Within RPBE//r2SCAN+rVV10, the ligand transfer F* + BBr3 → Br* + BFBr2, which hands Br to a top Si atom (originally bonded to 3 O and 1 F) on amorphous SiO2 with 4.1×10¹⁴ F atoms/cm² (1.45 nm² cell) (remark: r2SCAN+rVV10 missed its lab check on barriers; one patch of a glass that a learned potential made; the surface is metastable, as it has a lower form) is found to have a barrier height measured from the adsorbed state of 1.43 eV, an energy of the TS referenced to the separated reactants of 1.83 eV, a reverse barrier height referenced to the adsorbed products of 1.02 eV and an overall barrier including desorption (largest rise from any state to a later one) of 1.83 eV.